We ran MACE-MPA-0 (machine-learned potential) on Co2CuSi2 in P4/mbm and found that its volume is 11.3 Å³ per atom.
When Li2PbGeS4 in I-42m is calculated with LDA, the computed band gap is 2.06 eV. Experiment gives it a band gap of 2.41 eV (tetragonal).
When Ba3La4O9 in R3 is calculated with LDA (remark: doubtful: it includes the strain energy of another functional's geometry), the formation energy is -3.33 eV per atom.
When AlGe2Sb in I-42d ((001)-plane biaxial strain: +1.6%) is calculated with LAK, the energy relative to the unstrained cell is 4.360 meV/atom and the mean in-plane stress, positive in tension is 1.537 GPa.
We ran HSE on KRbLi2ZrTe4 in P2 (remark: doubtful: it includes the strain energy of another functional's geometry) and found that its energy of mixing from Rb2Li2ZrTe4 and K2Li2ZrTe4 in the C222 structure is 0.168 meV/atom.
We ran GGA-PBEsol on α-GeTe (+1% strain applied along the [11-20] axis) and found that its energy relative to the unstrained cell is 0.627 meV/atom and its uniaxial stress, positive in tension is 0.766 GPa.
When TiVSi2 in P2/m is calculated with HSE, the density of states within about 0.2 eV of the Fermi level is 0.371 states/eV per atom and the mean Fermi velocity is 5.803 10⁵ m/s.
When ordered Ca0.5Sr1.5Zn in P4mm (at the lattice parameters of BaSr3Zn2) is calculated with HSE, the density of states within about 0.2 eV of the Fermi level is 0.892 states/eV per atom.
When Hf3Si2 in P4/mbm (+1% (001) biaxial strain, out-of-plane dimension fixed) is calculated with HSE, the density of states within about 0.2 eV of the Fermi level is 0.489 states/eV per atom, the energy relative to the unstrained cell is 4.303 meV/atom and the mean in-plane stress, positive in tension is 3.695 GPa.
When Ga2ZnGeN4 in I-4 is calculated with r2SCAN+D3(BJ)-ATM, the volume is 11.3 Å³ per atom.
When Ag2PAsO6 in P-1 is calculated with r²SCAN, the formation energy is -1.17 eV per atom.
We ran r²SCAN on GaZn2SbSO5 in P1 and found that its electron effective mass is 0.20 electron masses.
When SrZnO2 in R-3m (under 3 GPa) is calculated with GGA-PBEsol, the lowest optical phonon at the zone centre (negative if imaginary) is 118.1 cm⁻¹.
When GaAl2BN4 in I-4 is calculated with PET-OMat-S (machine-learned potential) (remark: without LO-TO splitting), the highest zone-center phonon is 778 cm⁻¹.
We ran HSE on BaYPt2 in P4/mmm (at the lattice parameters of CaYPt2) and found that its computed band gap is 0.00 eV.
We ran HSE on K2Tl3InI6 in C2 and found that its computed band gap is 3.13 eV.